Simulation summary

Compound, Symmetry, System, Theory, Remark, Result
Sr2Cu2InSi, No. 99, -, HSE06, -, formation energy from the elements -0.28 eV/atom
ordered Zr0.25Ti0.75C, No. 221, -, PBEsol, -, calculated density 5.499 g/cm³; average nearest-neighbour interatomic distance 2.202 Å; unit-cell edge length a 4.404 Å; ⟨d⟩ from the Ti site to its 6 NNs 2.202 Å
OsSi2, No. 123, -, MS2, doubtful, average Fermi velocity 4.388 10⁵ m/s
GaSb2O4Br, No. 123, -, PBEsol, -, formation energy from the elements -1.36 eV/atom
Li4NCl, No. 166, (0001)-plane biaxial strain: +0.5%, PBEsol, -, E_strain 0.209 meV atom⁻¹; mean in-plane stress σ∥ (positive = tensile) 0.565 GPa
Pb2CdSn3Te6, No. 12, -, PET-MAD-S 1.6 (machine-learned potential), -, polycrystalline shear modulus in the Voigt-Reuss-Hill approximation 19.73 GPa; VRH Young's modulus 50.61 GPa; Hill-averaged Poisson ratio 0.282; polycrystalline longitudinal sound velocity 3.055 km/s; vt (polycrystal) 1.683 km/s; Debye characteristic temperature from elastic data 174.5 K
RhCuAl6, No. 225, -, HSE03, doubtful, "near-Fermi-level density of states (DOS, window half-width ≈ 0.2 eV) 0.411 states/eV per atom"
Fe3N2, No. 139, "+1.5% uniaxial deformation along [100], cell otherwise fixed", r2SCAN, not the ground state, calculated band gap 0.00 eV
MgCd2InPd6Si2, No. 160, -, PBEsol, -, formation energy from the elements -0.55 eV/atom
TaVNi6, No. 65, -, PET-OMAD-S (machine-learned potential), -, cell volume per atom 11.4 Å³/atom
InAl2NAs2, No. 8, -, r2SCAN, without LO-TO splitting, ω_max(Γ) 642 cm^-1
Ti2Pt2NiCuAl2, P-4m2, -1% uniaxial strain along [001], PBEsol, -, average transverse strain 0.474 %